Calculated properties

According to DFT-r2SCAN, a neutral Se vacancy (next to 3 Ni) in a sheet of IrNi3Se8 (36-atom cell) has a thickness d from the bottommost to the topmost atom of 2.643 angstrom, a mean outward NN displacement Δr around the defect of 0.069 angstrom and a maximum change in position of a host atom of 0.069 angstrom.

At the DFT-PBEsol level, the (001) surface of CsAuTeSe2 (space group C2/c) (3.6 Å film) shows an E_vac − E_VBM of 4.94 eV.

According to DFT-r2SCAN, Ce2Si7 (110) (space group Cmmm) (5.7 Å thick) has a calculated Eg of 0.00 eV.

At the MACE-MPA-0 (machine-learned potential) level, neutral interstitial H (H_i) in Mg4RhCu3 (space group P4/mmm) (32 atoms per supercell, pure elements as reference) shows a formation enthalpy of -0.16 eV.

At the DFT-r2SCAN level, Ca3NiMnO6 (space group R-3c) (remark: not the ground state) shows a formation energy per atom of -2.62 eV/atom.

At the DFT-HSE06 level, Y4CS3 (100) (space group I4/mmm) (13.4 Å thick) (remark: doubtful: it includes the strain energy of another functional's geometry) shows a specific surface energy of 0.67 J m⁻².

At the PBEsol+DMFT level, Mo substituting for Al (6-fold site) in θ-Al2O3 (space group C2/m) (1 in 12) shows a largest long-lived d-shell local moment in the paramagnetic state of 2.814 Bohr magnetons and a largest instantaneous d-shell moment m_inst of 2.966 Bohr magnetons.

According to HSEsol, Ir7NiSn3Ge (space group Cm) has an average DOS within approximately ±0.4 eV of the Fermi level of 0.395 states/eV per atom.

According to r2SCAN-L, a neutral Ni vacancy defect (VNi) in NiCuAl4 (space group P-3m1) (24-site supercell) has an average DOS within approximately ±0.4 eV of the Fermi level of 0.383 states/eV per atom.

At the DFT-r2SCAN level, YNiP2 (space group I-4m2) shows an average DOS within approximately ±0.2 eV of the Fermi level of 0.310 states/eV per atom and a mean Fermi speed of 6.214 10⁵ m/s.

According to DFT-PBEsol, an atomically thin sheet of PtV2Se6 (space group C2/m) (1-layer) has an E_vac − EF of 5.23 eV.

At the DFT-r2SCAN level, Zr2CoNiSb2 (110) (space group I-42d) (6.4 Å thick) shows a specific surface energy of 1.45 J m⁻².

According to DFT-r2SCAN, Mg2ZnS2Se (space group Cmc21) has a conduction-band effective mass of 0.23 m_0.

According to BEEF-vdW, a neutral Si-on-Ge antisite (site 5 of 11) in Sn2Ge11Si3 (space group Pm) (32-atom cell, from the pure elements) (remark: doubtful: it includes the strain energy of another functional's geometry) has a formation enthalpy of 0.12 eV.

At the SevenNet-0 (machine-learned potential) level, Ni substituting for Pd (next to 4 Hf and 8 Pd) in HfPd6Al (space group P4/mmm) (1 in 24) shows a substitution energy of 0.44 eV.

According to DFT-r2SCAN, RuIr5 (110) (space group P4/mmm) (5.7 Å thick) has an E_vac − EF of 5.29 eV.

According to optB88-vdW, AgMnSe2 (10-10) (space group P-3m1) (6.5 Å thick) has an E_vac − EF of 5.41 eV.

According to DFT-PBEsol, Pb4SnS5 (space group I4/m) has a Hill shear modulus of 33.07 GPa, a Young's modulus (Voigt–Reuss–Hill average) of 83.82 GPa, an elastic stiffness coefficient c11 of 131.6 GPa, an elastic stiffness coefficient c12 of 32.11 GPa, an elastic stiffness coefficient c13 of 15.53 GPa and an elastic stiffness coefficient c33 of 150.2 GPa.

At the DFT-HSE06 level, La2RhAs2 (11-20) (space group P63/mmc) (4.2 Å thick) shows a calculated Eg of 0.00 eV.

At the PBEsol+D3 level, a neutral Al vacancy defect (VAl) (site 1 of 4) in Ga3Al4P6As (space group Cm) (28-site supercell) (remark: doubtful) shows a net magnetic moment of the simulation cell (spin only) of 1.062 Bohr magnetons.

According to DFT-HSE06, Fe substituting for Si in orthorhombic Ba2SiO4 (space group Pnma) (1 in 4) (remark: doubtful) has a substitution energy of 6.00 eV.

At the r2SCAN+SOC level, Cu3Ti-type Cu3Sn (001) (14.3 Å thick) shows a specific surface energy of 0.89 J m⁻².

According to DFT-r2SCAN, In5SnSb2AsTe (space group P1) has an energy of mixing ΔE_mix (reference states: In5SnSb3Te and In5SnAs3Te, both in space group P1) of 2.912 meV/atom.

At the SevenNet-l3i5 (machine-learned potential) level, YAg2Al (110) (space group Fm-3m) (4.8 Å thick) shows a specific surface energy of 0.93 J m⁻².